{"formula": "Si(100)-p(2×2) + 1.7 F/nm², adsorbed on the bare buckled-dimer surface", "case": "1.18 nm^2 surface supercell", "xc": "r2SCAN+rVV10", "mean atoms-in-molecules (AIM) charge by Bader partitioning for added F with Si coordination number 1 [e]": -0.88, "mean F-Si bond distance for added F coordinated to 1 Si [Å]": 1.609}
{"formula": "aqueous conversion of [Y(NH2OH)(H2O)7]³⁺ (square antiprismatic, singlet, ligand bound by 1 O on N, protonated at amine N) to [Y(NH2OH)(H2O)8]³⁺ (tricapped trigonal prismatic, singlet, ligand bound by 1 O on N, protonated at amine N)", "case": "balanced by liquid water; ligand, in any protonation state: hydroxylamine", "xc": "ωB97M-V/SMD//B3LYP-D4 with 12 explicit outer waters and a learned potential's vibrations", "remark": "not checked against measurements; unsure by about 10 kJ/mol", "standard ΔG at 25 °C [kJ/mol]": 12.0}
{"formula": "w-Al0.75Sc0.25N:Ga with Ga at 16.7% of cation sites", "case": "(0001) film, -3% biaxial strain, one Al28Sc12Ga8N48 SQS, lowest-barrier unconstrained switching path found, 48 f.u.", "xc": "DFT (PBEsol)", "remark": "not checked against measurements", "ferroelectric switching barrier [meV per formula unit]": 89.6}
{"formula": "gaseous Hf(CH2SiMe3)Cl3", "case": "name: trichloro(trimethylsilylmethyl)hafnium", "xc": "binary-encounter-Bethe (BEB) theory on Hartree-Fock orbitals with an ωB97M-V threshold", "remark": "not checked against measurements; Hartree-Fock's electronic state may differ from DFT's", "electron-impact ionisation rate coefficient for Maxwellian electrons at kT = 2 eV [m³/s]": 3.9e-16, "electron-impact ionisation rate coefficient for Maxwellian electrons at kT = 3 eV [m³/s]": 4e-15, "electron-impact ionisation rate coefficient for Maxwellian electrons at kT = 5 eV [m³/s]": 3.1e-14, "electron-impact ionisation rate coefficient for Maxwellian electrons at kT = 10 eV [m³/s]": 1.8e-13}